Calculated properties

* cubic cadmium difluoride: RPBE lowest zone-center optical phonon frequency (negative if imaginary) 172.7 cm-1
* Sn3GeO8 in Cmmm: SevenNet-0 (machine-learned potential) lowest zone-center optical phonon frequency (negative if imaginary) 115.4 cm-1
* Ag2PdO2 in Immm, at 2 GPa: r²SCAN lowest zone-center optical phonon frequency (negative if imaginary) 35.90 cm-1
* WMoS4 in P-3m1, under biaxial strain of -0.5% in the (0001) plane: PBE+D3(BJ) lowest zone-center optical phonon frequency (negative if imaginary) 22.34 cm-1, orientationally averaged electronic relative permittivity εr,∞ 12.15, static refractive index n(0) averaged over directions 3.486
* WHfSi2 in Pmc21: SevenNet-0 (machine-learned potential) lowest zone-center optical phonon frequency (negative if imaginary) 75.45 cm-1
* Zn3HgTe4 in P6_3mc: Stillinger-Weber (force field) lowest zone-center optical phonon frequency (negative if imaginary) 46.41 cm-1
* BeCdZnS3 in P3m1: MACE-MPA-0 (machine-learned potential) lowest zone-center optical phonon frequency (negative if imaginary) 49.11 cm-1
* Ag3PO4 (trisilver phosphate) in P-43n: r²SCAN lowest zone-center optical phonon frequency (negative if imaginary) -35.93 cm-1
* Al2PAs in R3m, under biaxial strain of +1.2% in the (0001) plane: GGA-PBE lowest zone-center optical phonon frequency (negative if imaginary) 93.50 cm-1
* Li4Cl3Br in P4/mmm: SevenNet-0 (machine-learned potential) lowest zone-center optical phonon frequency (negative if imaginary) -168.0 cm-1
* TiO2 in C2221: GGA-PBE (remark: doubtful) lowest zone-center optical phonon frequency (negative if imaginary) 10.45 cm-1
* SrCaZr2O6 in Cmmm: SevenNet-0+D3(BJ) (machine-learned potential) lowest zone-center optical phonon frequency (negative if imaginary) -109.3 cm-1